gaseous PtCp(OH) (name: (cyclopentadienyl)(hydroxo)platinum) was studied in ωB97X-D3(BJ), where its shortest center-to-ligand Pt-C distance equals 2.074 Å, its longest center-to-ligand Pt–C distance equals 2.768 Å, its distance between the platinum and oxygen atoms equals 1.911 Å and its Cp–Pt–O bond angle equals 158 degrees. cleavage of chlorine from surface-bound SiClI2, with SiI2 and Cl both staying adsorbed, on C54-TiSi2(111) terminated by silicon was studied in harmonic transition-state theory on r²SCAN+rVV10//rev-vdW-DF2 (remark: the same calculation in rev-vdW-DF2 missed its lab check on barriers), where its log10(k_1/s⁻¹), forward step, T = 200 °C equals 9.8, its log10(k_1/s⁻¹), forward step, T = 300 °C equals 10.3, its log10(k_1/s⁻¹), forward step, T = 400 °C equals 10.6 and its log10(k_rev/s⁻¹) at 300 °C, per site at unit coverages equals 10.5. the first transition state in the aqueous cleavage of the Si-Si bond of SiH(NH2)2-SiH3 (a cluster model of silicon-rich nitride) by OH⁻ (3 further explicit waters, etchant at 1 mol/L, associative path; at this point: Si-O forms) was studied in B3LYP-D4/C-PCM, where its r(Si–Si_leaving) equals 2.337 Å, its magnitude of the imaginary frequency ν‡ equals 43 cm-1, its interatomic distance r(Si-O) for the developing bond equals 2.744 Å and its angle between the forming bond and the leaving-group bond equals 72 degrees. An O atom (bonded to 2 In and 2 Zn at 2.09 to 2.16 Å) in amorphous InGaZnO_x (In/Ga/Zn molar ratio 4/2/3) (quenched sample no. 3, free of defects) was studied in r²SCAN with semicore states (remark: such values missed their lab check; a learned potential made the glass; the sign means little, as η is near 1), where its ¹⁷O quadrupolar coupling constant C_Q equals 1.85 MHz. Within r²SCAN+rVV10, perovskite CaGeO3 (stress-free, space group Pnma) (remark: not checked against measurements) is found to have an average Ca bond length of 2.450 Å, a shortest Ca–ligand distance of 2.315 Å, an effective coordination number of Ca of 8.2, a largest deviation of Ca from its ideal lattice site of 0.19 Å, an average Ge bond length of 1.899 Å and a shortest Ge–ligand distance of 1.896 Å. an interstitial C atom beneath the TaSi2(10-12) surface with Si termination (C coverage of 1.0 atoms/nm², most favorable site at most 2.15 Å beneath the surface) was studied in rev-vdW-DF2, where its maximum host-atom displacement equals 0.92 Å and its strain energy in the host matrix equals 0.96 eV. The point defect Na_i in cubic boron phosphide was studied in r²SCAN with HSE06 band edges + a hydrogenic model with r²SCAN's band mass (remark: a lower state may be missing), where its (+1/0) charge transition level above the VBM equals 1.91 eV and its donor ionization energy (+1/0) equals 0.06 eV. Within r²SCAN+rVV10, the etch step (*Si)2(*SiCl)SiCl + CF2(g) → (*Si)2SiCl-CF2-*SiCl (CF2 inserting into the Si-Si dimer bond) on Si(100)-(2×1), with one Cl on each dimer atom (1.18 nm² cell) is found to have a ΔZPE for reactant adsorption of 0.02 eV and a change in zero-point energy from the separated reactants to the product of 0.10 eV. a CuInP2S6-type monolayer of CuInP2Se6 (relaxed from a polar start, dipole pointing up) was studied in LDA (remark: the same calculation in r2SCAN+rVV10 missed its lab check), where its height of the mobile cation above the layer's middle equals 1.302 Å. Within r²SCAN+rVV10, the reaction N-H* + WCl5 → N-WCl4* + HCl (first ligand exchange) on (0001) surface of β-Si3N4 covered by 6.0 NH2 and 6.0 NH per nm² (1.50 nm² surface cell) (remark: not checked against measurements; includes a rearrangement after desorption; other bonds change too) is found to have an energy of desorption of the gaseous product of -0.62 eV. Within HSE06 ΔSCF on r²SCAN+rVV10 geometries, a C atom (bonded to 3 H and Si; C-Si 1.88 Å) of intact adsorbed SiMe2(NMe2)2 on amorphous Al2O3 with 7.2 OH groups/nm² (surface concentration Γ = 0.90 nm⁻²) (remark: its lab check passed, but had no case like this; one small patch, and a learned potential made the glass; the surface is metastable, as it has a lower form) is found to have a C 1s core ionization energy (relative to the vacuum level of the surface with no adsorbate, calibrated using one experimental peak) of 290.28 eV. Within ωB97M-V//ωB97X-D3(BJ), the gas-phase dissociation BH3(NH3) → BH2(NH3) + H (remark: not checked against measurements) is found to have a BDE at 0 K of 4.37 eV. nitrogen-doped 4H-SiC (P6_3mc) containing 1.0×10²¹ cm⁻³ of substitutional N_C (2.08% of that sublattice) (neutral dopants periodically arranged on quasi-cubic sites (4 Si neighbors, symmetry 3m), undoped lattice constants from r2SCAN, SOC omitted) was studied in LAK on r²SCAN geometries (remark: not checked against measurements; another form is close in energy, and other methods may prefer it), where its electron–dopant scattering potential (rms matrix element × cell volume) for states 1.18 Å⁻¹ apart and 0.00 eV from the band edge equals 64 eV Å³. Within DD-PBE0 on r²SCAN+rVV10 geometries, the perovskite polymorph of CaTiO3 ((001) film biaxially strained by -1%, Pm structure) (remark: not checked against measurements) is found to have a theoretical energy band gap of 3.96 eV. A Zn atom (bonded to 4 O at 1.93 to 2.05 Å) in non-crystalline In-Zn oxide of metal composition In:Zn = 1:5 (quenched sample no. 1, free of defects) was studied in HSE06 on r²SCAN geometries (remark: such values missed their lab check; a learned potential made the glass), where its electric quadrupole interaction constant C_Q(⁶⁷Zn) equals 19.9 MHz. Pt(cyclo[C(CH2)CHCHCHCH])(CH3)3 adsorbed on Si-terminated PtSi(011) (axes b < a < c) was studied in RPBE//rev-vdW-DF2 (remark: the same calculation in rev-vdW-DF2 missed its lab check; a pose with a barely broken bond is lower; some starts fell apart, so it may be short-lived), where its energy of formation from Pt(s), CH4(g) and H2(g) equals 10.65 eV. Within ωB97M-V//r²SCAN+rVV10, H2O adsorbed on the clean m-HfO2(001) surface (undissociated, 0.95 molecules/nm²) (remark: the surface is metastable, as it has a lower form; at best metastable, as a reacted form is lower in r2SCAN+rVV10) is found to have an adsorption energy E_ads (negative = exothermic) of -1.61 eV. Within CCSD(T)//ωB97X-D3(BJ), the gas-phase dissociative ionization e⁻ + CuCl(NCMe) → CuCl + MeCN⁺ + 2 e⁻ (NCMe: acetonitrile) (remark: not checked against measurements) is found to have a thermochemical threshold at 0 K of 14.07 eV. the reaction CH2NH2* → CH2* + NH2* on Ni/Si-terminated NiSi(111) was studied in rev-vdW-DF2, where its stretched C-N bond length in the TS geometry (bond breaking) equals 2.15 Å, its transition-state imaginary-mode wavenumber with immobile slab atoms, sign dropped equals 438 cm-1, its net charge on the adsorbate at the saddle point (Bader partitioning) equals -1.11 e and its ZPE correction to the forward barrier equals -0.13 eV. The jump of one matrix silicon atom into an adjacent vacant silicon site in pentatungsten trisilicide (W5Si3) (I4/mcm) (3.79 Å hop from Si 4a to Si 8h, jump vector (0.33, -0.17, -0.25) in fractional coordinates) was studied in r²SCAN (remark: not checked against measurements), where its saddle-point energy relative to the initial state equals 5.04 eV and its reverse migration barrier equals 5.79 eV. Within rev-vdW-DF2, MoO2Cl2* → MoOCl2* + O* on Mo(110) precovered with 14.3 Zn/nm² (surface cell area 1.12 nm²) is found to have a stretched Mo-O bond length in the TS geometry (bond breaking) of 3.06 Å, a transition-state imaginary-mode wavenumber with immobile slab atoms, sign dropped of 20 cm-1, a net charge on the adsorbate at the saddle point (Bader partitioning) of -1.54 e and a ZPE correction to the forward barrier of -0.02 eV. Within ωB97X-D3(BJ), gaseous Pt(O2CH)⁺ (singlet, cation of: (formato)platinum) is found to have a center-to-ligand Pt-O separation of 1.968 Å and an O-Pt-O bond angle of 65 degrees. Within r²SCAN, an O atom (bonded to 3 In and 1 Ga; 3.60 Å from the defect) at interstitial H (charge -1; as H on metal; nearest metals In at 1.8 Å, In at 2.2 Å, Ga at 2.3 Å, In at 2.6 Å and Ga at 3.5 Å) in non-crystalline In-Ga oxide of metal composition In:Ga = 2:1 (remark: such values missed their lab check; a learned potential made the glass; usually not the lowest form at this charge) is found to have a ¹⁷O quadrupolar coupling constant C_Q of -3.89 MHz and an EFG asymmetry parameter η of 0.26. Within HSE, polar o-HfO2 with 18.8% of the cations replaced by Ce (stress-free, Hf26Ce6O64 SQS supercell, one configuration) (remark: not checked against measurements) is found to have a theoretical energy band gap (counting any defect levels) of 3.93 eV. Within ωB97M-V/SMD//B3LYP-D4 with 12 explicit outer waters, the aqueous species Ga(CH4N2S)(H2O)5³⁺ (octahedral, singlet, ligand bound by 1 S; ligand, in any protonation state: thiourea) is found to have a total charge on the outer waters from IAO population analysis of 0.95 e. Within ωB97M-V/SMD//B3LYP-D4 with no outer waters, aqueous-phase [Ge(C6H4O2)(OH)2(H2O)] (trigonal bipyramidal, singlet, ligand bound by 2 phenolic O; ligand, in any protonation state: catecholate) is found to have a HOMO eigenvalue of -8.128 eV, a LUMO energy (may be a diffuse state) of 0.536 eV, a continuum solvation free energy ΔG_solv of -91.2 kJ mol⁻¹ and an electric dipole moment of 3.93 D. The reaction [C2H5O]* + MoCl5 → Cl* + [C2H5O]MoCl4 at a full inhibitor layer of ethanol (bound by EtOH → C2H5O* + ½ H2; 6.7 per nm²) on clean TiN(100) surface (1.78 nm² supercell) was studied in rev-vdW-DF2//r²SCAN+rVV10 (remark: not checked against measurements; the separated products may be too high), where its reaction energy from the separated reactants to the separated products equals -0.58 eV. Rh on Ga's site in wurtzite GaN (P63mc) (charge +2, no free-carrier scattering, 1e20 defects/cm³, averaged over directions) was studied in HSE06 (partly with r²SCAN force constants) + T-matrix and Boltzmann transport (remark: the same calculation in r2SCAN missed its lab check on dopants that give free carriers; from a small supercell, whose images affect the defect strongly), where its LTC at room temperature with the defect modelled solely by its mass difference ΔM equals 190 W m-1 K-1. Within HSE06 on r²SCAN geometries, Al-doped ZnO (P63mc, 2.78% of Zn sites substituted, 1.2×10²¹ cm⁻³) (periodic neutral impurities, r2SCAN lattice of the undoped host, spin-orbit coupling neglected) (remark: this method missed its lab check) is found to have a theoretical ΔE_g (undoped host, same electron density, jellium background) of -0.136 eV, a blue shift of the absorption edge of the undoped host at the same electron concentration in jellium of 1.223 eV, an optical effective mass of the undoped host with the same number of electrons added in a jellium background of 0.437 m₀ and an unscreened plasma energy ħω_p of the undoped host at the same electron density in jellium of 1.93 eV. a free-standing Hf0.5Zr0.5O2 slab (parent phase: polar orthorhombic Pca21, orientation: (001), cation layers: 6) (polar axis along c, alternating Hf/Zr layers, uptake of 1 HCl per 26 Å² on each face, face polarity labels taken from the as-cut slab) was studied in HSE06 on r²SCAN+rVV10 geometries (remark: not checked against measurements; the film left that phase as it relaxed, and what it became depends on the search), where its slab energy in excess of the bulk crystal and free HCl at 0 K, divided by the total area of both surfaces equals 0.589 J m-2 and its energy with respect to the bulk monoclinic (P21/c) phase and isolated HCl at 0 K equals 229.3 meV per cation. Sr-doped tetragonal (P42/nmc) Hf0.5Zr0.5O2 with Sr on 3.12% of cation sites and compensating vacancies on 1.56% of O sites (lattice-matched to the polar phase's (111) plane under 0% biaxial strain, own minimum-energy orientation, cation disorder from a single Zr16Hf15SrO63 SQS) was studied in r²SCAN+rVV10, where its effective coordination number of O equals 3.3 and its average bond length of O equals 2.145 Å. Within GGA-PBEsol, w-AlP with a 180° domain wall on (10-10) (zigzag-type domain wall, IDB* configuration, strained biaxially by -3% transverse to the polar axis) (remark: not checked against measurements) is found to have a domain wall energy density of 237.2 mJ/m², an activation energy per unit area for moving the entire domain wall one step of 501.6 mJ/m² and a ΔP between the adjacent domains of 197.8 μC cm⁻².